Compound & Space group & Theory & RPA formation energy per O atom [eV] \\
\hline
Ba$_5$Ti$_3$O$_{11}$ & #38 & derived from the RPA on formation and cohesion (on PBEsol's orbitals) & -5.61 \\
Ce3Y4O12 & R3 & derived from the RPA on formation and cohesion (on PBEsol's orbitals) & -5.90 \\
LaScO3 & R3c & derived from the RPA on formation and cohesion (on PBEsol's orbitals) & -6.23 \\
hexagonal La2O3 & P-3m1 & derived from the RPA on formation and cohesion (on PBEsol's orbitals) & -5.93 \\